- quartz (silica) (P3₂21, no. 154), C replacing Si complexed with Cu in an interstitial position, charge 0, spin 1/2, about C2 symmetry, nucleus: Cu with 2 O at 1.78 Å and 1 C at 1.91 Å, part of the defect and with the most spin: PBEsol on HSE06 geometries (remark: not checked against measurements) e²Qq/h for ⁶³Cu -32.0 MHz
- initially bare monoclinic ZrO2(-111), after adsorbing 1.5 HF per nm², 1.33 nm² cell: r2SCAN+rVV10 mean Bader charge before modification of surface Zr bonded to 1 F of the added atoms 2.65 e, mean Bader charge of surface Zr bonded to 1 added F, after modification 2.70 e, initial mean bond distance to back-bonded O neighbours, intact bonds, for surface Zr that takes up 1 added F 2.115 Å, mean Zr–O back-bond length after modification, intact back bonds of surface Zr bonded to 1 added F 2.180 Å
- wurtzite AlN with Sc on 16.7% of the cation sites, (0001) film at -3% biaxial strain, one quasi-random Al40Sc8N48 cell: r2SCAN meta-GGA (remark: not checked against measurements) unit-cell dimension a 3.088 Å, c lattice parameter 5.125 Å
- amorphous phase of In-Ga-Zn-O with 2:1:1 cation stoichiometry, Zn atom (bonded to 4 O; 3.67 Å from the defect) at an O vacancy holding two H (charge 0; as two H on metals; the missing O was bonded to 1 In, 1 Ga and 1 Zn; nearest metals Zn at 1.5 Å, Ga at 2.0 Å, In at 2.2 Å, Ga at 2.8 Å and Zn at 3.7 Å): r2SCAN meta-GGA (remark: not checked against measurements; a learned potential made the glass; with the core hole its sign may differ) initial-state ΔBE(Zn 1s) vs. the Zn mean in the defect-free film -0.22 eV, Zn 1s binding energy shift in the initial-state approximation, relative to the same atom without the defect -0.06 eV
- amorphous In-Zn oxide (In:Zn = 1:1), O atom (bonded to 3 In and 1 Zn; 2.04 Å from the defect) at interstitial H (charge -1; as a hydroxyl; nearest metals In at 2.6 Å, In at 2.6 Å, Zn at 2.7 Å, In at 2.7 Å and Zn at 2.7 Å): HSE06 on r2SCAN geometries (remark: such values missed their lab check; a learned potential made the glass; the structure isn't a minimum in HSE06; it may ionize in a larger cell; metals trap two of the electrons, and in HSE06 such forms are almost never as stable as charge +1; includes a lasting rearrangement of the glass) ¹⁷O quadrupolar coupling constant C_Q 4.66 MHz
- a free-standing (101) film of 6 cation layers cut from tetragonal (P42/nmc) HfO2, indexed on a 3.6 × 3.6 × 5.2 Å cell, bare, doped with 2 In for Hf and 1 O vacancy per 45 Å² cell, dopants in the second cation layer: r2SCAN on r2SCAN+rVV10 geometries (remark: not checked against measurements; the doped film is only metastable) solution energy (taking up bixbyite In2O3 and giving off monoclinic HfO2) 0.091 eV per In, vacuum-level step change ΔΔE_vac (doped minus undoped, dopant side minus opposite side) -0.92 eV
- clean molybdenum (110) surface, reaction Ru(tmm)(CO)3 → Ru(tmm)(CO)2* + CO* (Ru(tmm)(CO)3 = tricarbonyl(trimethylenemethane)ruthenium) at a full inhibitor layer of bis(dimethylamino)dimethylsilane (bound by SiMe2(NMe2)2 → SiC6H17N2* + ½ H2; 2.0 per nm²), less one molecule per cell,, 1.54 nm² cell, gas at 10 Pa: transition-state theory on r2SCAN+rVV10 (remark: not checked against measurements; an unconfirmed saddle; the inhibitors move aside, over an unknown barrier; the product can fall back, so it assumes a further step that takes 1 s; with estimated vibrations) log10 of the net turnover frequency in s⁻¹ at 150 °C, neglecting competing reactions -4.4, log10 of the net turnover frequency in s⁻¹ at 250 °C, neglecting competing reactions -3.5, log10 of the net turnover frequency in s⁻¹ at 350 °C, neglecting competing reactions -2.9
- low-density amorphous InGaZnO₄ (4.75 g/cm³), O atom (bonded to 2 In and 2 Zn; 2.88 Å from the defect) at an O vacancy holding two H (charge 0; as two H on metals; the missing O was bonded to 1 In and 3 Zn; nearest metals Zn at 1.9 Å, In at 2.0 Å, Zn at 2.1 Å, Zn at 2.9 Å and Zn at 3.1 Å): LAK on r2SCAN geometries (remark: such values missed their lab check; a learned potential made the glass) ¹⁷O quadrupolar coupling constant C_Q -2.89 MHz
- reorganized amorphous Si₃N₄ network with fluorine and NH present, one impact of a neutral 25 eV Ar atom, incident along the normal, aimed at a point 0.1 Å from the highest Si atom, on a line that passes 0.69 Å from F 0.6 Å above the top and 0.10 Å from Si 0.8 Å below the top, slab at 0 K, depths below the host's highest atom, negative above it: r2SCAN molecular dynamics (remark: one trajectory, not a mean; a learned potential made the glass) instantaneous penetration depth of the projectile at 64.7 fs -0.47 Å, instantaneous penetration depth of the projectile at 102.2 fs -1.04 Å, instantaneous penetration depth of the projectile at 118.7 fs -1.39 Å, instantaneous penetration depth of the projectile at 135.2 fs -1.76 Å, instantaneous penetration depth of the projectile at 167.8 fs -2.50 Å
- Pb₃TeZr₅ (P6₃/mcm, no. 193), r2SCAN structure: LAK + Boltzmann transport with a constant mean free path (remark: the same calculation in r2SCAN missed its lab check) apparent carrier density 1/(e·abs(⟨R_H⟩)) at 295 K 0.986 ×10²² cm⁻³, Hall mobility per nanometre of carrier mean free path (T = 295 K) 1.43 cm²/Vs
- adsorbate-free Ru(0001), C atom (bonded to 2 O and C, and to Ru of the surface) of intact adsorbed CF3COOH, coverage 0.99 per nm²: PBEsol ΔSCF on r2SCAN+rVV10 geometries (remark: its lab check passed, but had no case like this) binding energy E_b of the carbon 1s level with respect to the Fermi energy after calibration to one experimental line 286.36 eV
- acid hydrolysis of the Si–O bond in Si(OH)₃-OZr(OH)₃ (zirconium silicate cluster model) with H₃O⁺ in aqueous solution, 3 further explicit waters, etchant at 1 mol/L, associative path: ωB97M-V/SMD//B3LYP-D4 (remark: this method missed its lab check; includes the metal's uptake of water; the metal may hold too few waters; forms with a further bridge, which can be much lower, were left out) electronic energy of the reactant complex relative to the isolated reactants -148.0 kJ/mol, electronic energy of the Si–O bond-forming first transition state with respect to the separated reactants -81.6 kJ/mol, electronic energy of formation of the first intermediate (adduct) from the isolated reactants -82.9 kJ/mol, electronic energy of the second transition state (hydrogen transfer) with respect to the isolated reactants -79.5 kJ/mol, electronic energy of the second intermediate (adduct) relative to the isolated reactants -100.4 kJ/mol, electronic energy change from the separated reactants to transition state 3 (Si-O bond dissociation) -83.8 kJ/mol
- a-Al₂O₃/a-InGaZnO₄ interface with a nearby oxygen vacancy, 0.4 Å into the amorphous Al2O3 from interface 2, total charge 0, reaction: the O vacancy + H2 → 2 H on its cations: r2SCAN + transition-state theory with a kT/h prefactor (remark: one path at one site in one model; the H2 is bound to the site; not checked against measurements) log10 of the ZPE-corrected reverse rate constant in s⁻¹ at 125 °C 0.7, log10 of the ZPE-corrected reverse rate constant in s⁻¹ at 400 °C 5.9
- formation of MoO₂F and HF from MoO₂F₂ and a free H atom via gas-phase abstraction: CCSD(T)//ωB97X-D3(BJ) (remark: the same calculation in ωB97M-V missed its lab check on transition metals' reaction enthalpies) H(products) − H(reactants) at 298 K -25.7 kJ/mol
- dissociation of adsorbed CNC(CH₃)(O)NC into adsorbed CNC(CH₃)NC and O on Rh(111): optB88-vdW//rev-vdW-DF2 (remark: the same calculation in rev-vdW-DF2 missed its lab check) activation energy from the adsorbed reactant 0.20 eV
- clean tungsten (110) surface, reaction Mo(PhEt)2 → C16H19Mo* + H* (by C-H scission; Mo(PhEt)2 = bis(ethylbenzene)molybdenum) at a full inhibitor layer of ethanol (bound by EtOH → C2H5O* + ½ H2; 6.7 per nm²), less one molecule per cell,, 1.48 nm² cell: rev-vdW-DF2//r2SCAN+rVV10 (remark: not checked against measurements; an unconfirmed saddle; the inhibitors move aside, over an unknown barrier; the reference layer relaxed to a lower form) E_TS − E(separated reactants) 1.14 eV, activation barrier from the adsorbed state 1.55 eV, change in transition-state energy due to the inhibitor (inhibited − uninhibited, most favorable site on each) 4.38 eV
- the gas-phase ion-pair formation e⁻ + AlMe2(acac) → AlMe2⁺ + acac⁻ + e⁻, acac: acetylacetonato: r2SCAN-D4//ωB97X-D3(BJ) (remark: not checked against measurements) E_th (thermochemical, 0 K) 9.34 eV
- gaseous Ga(NEt2)3⁻, doublet, anion of: tris(diethylamido)gallium: ωB97X-D3(BJ) Hirshfeld charge q(Ga) 0.28 e, Hirshfeld charge on each diethylamido ligand -0.43 e, Hirshfeld spin population on the Ga atom 0.57, Hirshfeld spin population on each diethylamido ligand 0.14
- germanium-alloyed rutile TiO₂ containing 1 Ge in place of Ti per 8 formula units, (110) film at -2% biaxial strain, space group C2/m, the ideal rutile cell's axes a ≤ b, single domain at 0 K and fixed strain: DFT (PBEsol) (remark: the same calculation in r2SCAN+rVV10 missed its lab check; for one orientation of the dopants; undoped rutile TiO2 comes out much too soft) large-signal ε_r (E ⊥ film plane, ±1 MV/cm) 67.3, induced out-of-plane polarisation at a field of 1 MV/cm 5.87 μC/cm², capacitive energy density at 1 MV/cm (E ⊥ film plane) 2.97 J/cm³
- H/Si(111) at a coverage of one H on every top-layer Si atom, etch step (*Si)GeH3 + HF(g) + H2O(g) → *SiH + GeH3F(g) + H2O(g) (HF breaking the last Ge-Si back bond, with H2O as the proton's relay), 1.15 nm² cell: HSE06-D3(BJ)//r2SCAN+rVV10 with a CCSD(T) cluster correction (remark: not checked against measurements) energy change on co-adsorbing the two unreacted molecules (negative means bound) -0.59 eV, reaction energy ΔE_r (free reactants → free products) 0.08 eV, reaction energy from separated reactants to adsorbed products -0.41 eV, ΔE for desorbing both volatile reaction products 0.49 eV
- fluorine abstraction from adsorbed Al(N(CH₃)₂)2F by the aluminum/rhodium-terminated (110) face of RhAl to leave Al(N(CH₃)₂)2 and F on the surface: rev-vdW-DF2 (remark: this method missed its lab check) activation energy from the adsorbed reactant 0.96 eV, apparent activation energy relative to the gas-phase reactant -1.79 eV
- Al,Ga-codoped m-ZrO₂ (P21/c), 6.25% Al and 6.25% Ga per cation site, compensating V_O on 3.12% of O sites, stress-free, one quasi-random Zr28Al2Ga2O62 cell: r2SCAN+rVV10 average Bader charge of Al 2.59 e, average Bader charge of Zr 2.67 e, average Bader charge of Ga 2.00 e, average Bader charge of O -1.36 e
- reaction Mo((CH3)3CN)(N(CH3)2)* → Mo(N(CH3)2)* + (CH3)3CN* on Si-terminated tetragonal MoSi2(112): harmonic transition-state theory on r2SCAN+rVV10//rev-vdW-DF2 (remark: the same calculation in rev-vdW-DF2 missed its lab check on barriers; an earlier saddle may be higher; the saddle is mainly another motion than the bond's breaking) decadic logarithm of the forward rate coefficient in s⁻¹ at 200 °C -2.8, decadic logarithm of the forward rate coefficient in s⁻¹ at 300 °C -0.2, decadic logarithm of the forward rate coefficient in s⁻¹ at 400 °C 1.7, lg(k_rev/s⁻¹) at 300 °C, site-normalised, unit coverages 1.4
- Si-site Mn at the Σ11 symmetric tilt grain boundary with (113) boundary plane and [11̄0] tilt axis in fluorite CoSi₂, one solute atom per 0.94 nm²: DFT (PBEsol) (remark: not checked against measurements) solute binding energy at the most stable site relative to a substitutional site in bulk CoSi₂, negative if bound -0.22 eV